Task: estimate the HSE result for NbKTe2 (space group P-6m2, #187).
Answer: theoretical minimum direct band gap 1.08 eV

Task: estimate the HSE result for Ti2MgBi2PbO9 (space group Cm, #8).
Answer: theoretical minimum direct band gap 4.12 eV, theoretical fundamental gap including spin–orbit effects 2.94 eV, density 7.23 g/cm³ and energy above the convex hull of competing phases 27 meV per atom

Q: What does HSE give for MnSiP5 (space group C2/m, #12)?
A: The theoretical minimum direct band gap is 1.10 eV.

Task: estimate the HSE result for Al2Cd2Te5 (space group C2, #5).
Answer: theoretical minimum direct band gap 2.31 eV

Q: What does HSE give for GeClF (space group Pnma, #62)?
A: The theoretical minimum direct band gap is 4.61 eV.

Q: What does HSE give for Nb2HgTl4O8 (space group C2/m, #12)?
A: The theoretical minimum direct band gap is 3.24 eV and the density is 6.50 g/cm³.

Task: estimate the r2SCANh result for SnMg3SrN4 (space group P42/m, #84).
Answer: theoretical minimum direct band gap 2.64 eV, density 4.42 g/cm³ and energy above the convex hull of competing phases -27 meV per atom

Q: What does HSE give for Mn2MgCaO4 (space group Pmn21, #31)?
A: The theoretical minimum direct band gap is 3.09 eV.